According to MACE-MPA-0 (machine-learned potential), Li substituting for Zn in Cu3Zn in I4/mmm (1 in 9) has a substitution energy of 0.07 eV. According to HSE, the Br$_{\mathrm{Se}}$ defect (site 2 of 2) in ordered ZnS$_{0.25}$Se$_{0.75}$ in I$\bar{4}$2m, No. 121 (1 of 12 replaced) (remark: doubtful: it includes the strain energy of another functional's geometry) has a substitution energy of 1.98 eV. According to BEEF-vdW, the Cu$_{\mathrm{Co}}$ defect in Mg$_2$RuCoSb$_2$ in C2/c, No. 15 (1 of 4 replaced) (remark: doubtful: it includes the strain energy of another functional's geometry) has a substitution energy of 0.27 eV. According to r²SCAN, the Al$_{\mathrm{As}}$ defect in ordered TaAs$_{0.4}$P$_{0.6}$ in P$\bar{6}$m2, No. 187 (1 of 6 replaced) has a substitution energy of 2.92 eV. At the GGA-PBEsol level, the W$_{\mathrm{Ti}}$ defect (7-fold site) in Ti$_2$PdNiSi$_4$ in Pm, No. 6 (1 of 8 replaced) shows a substitution energy of 2.06 eV. According to r²SCAN+SOC, W substituting for Zr in Zr2InN in P63/mmc (1 in 16) (remark: doubtful: it includes the strain energy of another functional's geometry) has a substitution energy of 3.15 eV. According to r²SCAN, the Co$_{\mathrm{Ni}}$ defect (next to 6 Fe and 6 Ni) in Fe$_2$Ni$_7$ in P$\bar{3}$1m, No. 162 (1 of 21 replaced) has a substitution energy of 0.08 eV. According to GGA-PBEsol, the Co$_{\mathrm{Ge}}$ defect in wurtzite-derived MgGeN$_2$ (1 of 8 replaced) (remark: doubtful) has a substitution energy of 3.53 eV. According to AM05, the Te$_{\mathrm{Mg}}$ defect (4-fold site) in Mg$_2$Mo$_3$O$_8$ in P6$_3$mc, No. 186 (1 of 4 replaced) (remark: doubtful: it includes the strain energy of another functional's geometry) has a substitution energy of 7.70 eV. According to vdW-DF-cx, Ta substituting for Y in YPdZn4 in F-43m (1 in 4) (remark: doubtful: it includes the strain energy of another functional's geometry) has a substitution energy of 2.15 eV. At the r²SCAN level, the Zr$_{\mathrm{Bi}}$ defect in Cs$_2$LiBiCl$_6$ in Fm$\bar{3}$m, No. 225 (1 of 4 replaced) shows a substitution energy of -3.00 eV. At the r²SCAN+SOC level, the Ta$_{\mathrm{Ca}}$ defect in CaPd$_2$Ga$_3$ in P6/mmm, No. 191 (1 of 6 replaced) (remark: doubtful: it includes the strain energy of another functional's geometry) shows a substitution energy of 2.87 eV. According to r²SCAN+D3(BJ), Gd substituting for Bi in rhombohedral Bi2Se3 in R-3m (1 in 14) has a substitution energy of -4.13 eV. At the r²SCAN+SOC level, the Sn$_{\mathrm{In}}$ defect in SrPtIn in P31m, No. 157 (1 of 9 replaced) (remark: doubtful: it includes the strain energy of another functional's geometry) shows a substitution energy of -0.09 eV. At the GGA-PBEsol level, Sb substituting for Ta in D022 TaAl3 in I4/mmm (1 in 9) shows a substitution energy of 4.01 eV. According to r²SCAN, Te substituting for As (site 1 of 2) in Ga5As3Se3 in Pmm2 (1 in 12) (remark: doubtful) has a substitution energy of 1.45 eV. At the r²SCAN+D3(BJ) level, the Pd$_{\mathrm{Ta}}$ defect in wolframite-type GaTaO$_4$ (1 of 4 replaced) shows a substitution energy of 10.96 eV. At the r²SCAN level, the P$_{\mathrm{O}}$ defect (2-fold site) in cubic In$_2$Ge$_2$O$_7$ (1 of 28 replaced) shows a substitution energy of 6.82 eV. According to WC, the Pt$_{\mathrm{Pd}}$ defect (site 1 of 5) in Pd$_{14}$ZnAl in P4/mmm, No. 123 (1 of 28 replaced) (remark: doubtful: it includes the strain energy of another functional's geometry) has a substitution energy of 0.00 eV. At the HSE level, the Au$_{\mathrm{Ag}}$ defect (next to 12 Ag) in ZrAg$_5$ in C2/m, No. 12 (1 of 30 replaced) shows a substitution energy of -0.11 eV. At the r²SCAN level, the Bi$_{\mathrm{Ge}}$ defect in BeCdGeO$_4$ in I$\bar{4}$, No. 82 (1 of 5 replaced) shows a substitution energy of 4.08 eV. At the SevenNet-l3i5 (machine-learned potential) level, the Ga$_{\mathrm{Zn}}$ defect (next to 4 Hf, 4 Y and 3 Zn) in Y$_2$Hf$_3$Zn$_2$ in R3m, No. 160 (1 of 8 replaced) shows a substitution energy of -0.59 eV. According to MS2, Y substituting for Ca in CaBiO2I in I4mm (1 in 5) (remark: doubtful: it includes the strain energy of another functional's geometry) has a substitution energy of -0.39 eV. According to PET-MAD-S 1.6 (machine-learned potential), the Sn$_{\mathrm{Pb}}$ defect in Rb$_2$ThPbS$_4$ in P2/m, No. 10 (1 of 4 replaced) has a substitution energy of 0.67 eV.